Calculated properties

With PBEsol, we obtain for the (010) surface of KAgO₂ [P2₁/c, #14] (film thickness 5.6 Å) a surface energy of 0.78 J/m².

Calculations on Ga₃Al₃AsP₅ [Cm, #8] with revPBE+D3(BJ) yield a hole mass (harmonic mean over directions) of 0.269 m_e.

Calculations on the (11-20) surface of PdPtTe2 [R3m] (8.0 Å film) with PW91 yield a density of states within about 0.2 eV of the Fermi level of 0.621 states/eV per atom.

Calculations on the (100) surface of In₂Ga₂AlAs₅ [Imm2, #44] (film thickness 8.2 Å) with PBE yield an ionization energy of 4.78 eV.

With WC, we obtain for the (100) surface of TiFeSb4 [I422] (13.3 Å film) a density of states within about 0.2 eV of the Fermi level of 0.588 states/eV per atom, a spin polarisation near the Fermi level of -23.03 % and a largest spin moment on one atom of 2.526 μB.

Calculations on the neutral zirconium vacancy (V_Zr) in a sheet of HfZrSe₄ (24-atom cell, chemical potentials of the pure elements) with PBEsol (remark: doubtful: the cell's symmetry or starting geometry may have kept it from a lower structure) yield a formation energy of 7.33 eV.

With LDA, we obtain for a bismuth substitutional on tin (Bi_Sn) (site 1 of 3) in SiSn [P3m1, #156] (1 of 12 replaced) (remark: doubtful) a density of states within about 0.4 eV of the Fermi level of 0.245 states/eV per atom.

Calculations on the (100) surface of SrCuZnGe2 [I-4m2] (6.3 Å film) with PBEsol yield a work function of 3.84 eV.

With PBE, we obtain for the (110) surface of Sc₃InN₄ [P4/mmm, #123] (film thickness 4.6 Å) an ionization energy of 3.83 eV.

Calculations on the (100) surface of C38-type MnAlGe (film thickness 5.8 Å) with rVV10 yield a work function of 4.68 eV.

Calculations on the (112̄0) surface of MoPH [P6̄m2, #187] (film thickness 9.1 Å) with PBE yield a surface energy of 1.57 J/m².

Calculations on the (112̄0) surface of In₃AlN₄ [P3m1, #156] (film thickness 8.6 Å) with PBEsol yield an electron affinity of 4.76 eV.

With PBE, we obtain for Pt2Mo-type VNi₂ [Immm, #71] (remark: doubtful: it includes the strain energy of another functional's geometry) a formation energy of -0.23 eV per atom.

With PBE, we obtain for a selenium substitutional on chlorine (Se_Cl) in corderoite (Hg₃S₂Cl₂) (Se doping level: 25%) a net spin moment of the cell of 1 μB and a largest spin moment on one atom of 0.471 μB.

Calculations on a two-dimensional crystal of Ge₂Sb₄Se₃Te₅ [Cm, #8] (1 monolayer) with r2SCAN+rVV10 yield a computed band gap of 0.38 eV.

With SevenNet-l3i5 (machine-learned potential), we obtain for ThPTe [P4/nmm] a volume of 26.4 Å³ per atom.

Calculations on In3Al2PAs4 [R3m] with PBE yield a formation energy of -0.31 eV per atom.

With PBE, we obtain for an iodine substitutional on tellurium (I_Te) in Sn₂SeTe [R3̄m, #166] (I doping level: 25%) a lattice constant a of 4.337 Å, a lattice constant c of 45.60 Å, a mean distance from the doped site to its 6 nearest neighbours of 3.446 Å and a change in volume per atom of 2.676 %.

Calculations on the (112̄0) surface of Sn₂GeSi [R3m, #160] (d_slab = 6.4 Å, hydrogen termination) with PBEsol yield an electron affinity of 3.48 eV.

With PBE, we obtain for a two-dimensional crystal of HfZrS₄ [P2/m, #10] (1 monolayer) an electron affinity of 5.35 eV.

With PBE, we obtain for a germanium substitutional on gallium (Ge_Ga) in Al₃GaSb₂As₂ [Fmm2, #42] (1 of 4 replaced) a computed gap between filled and empty levels of 0.000 eV.

With PBEsol, we obtain for a neutral titanium-on-tantalum antisite (Ti_Ta) (site 1 of 2) in Ti₂NbTa₂C₅ [Cm, #8] (30-atom cell, chemical potentials of the pure elements) (remark: doubtful: it includes the strain energy of another functional's geometry) a formation energy of -0.43 eV.

Calculations on In₂SeS [P3m1, #156] with MACE-MPA-0+D3(BJ) (machine-learned potential) yield a formation energy of -0.55 eV per atom.

With PBE, we obtain for the (101) surface of L10 PdPt (film thickness 11.2 Å) a density of states within about 0.2 eV of the Fermi level of 1.937 states/eV per atom.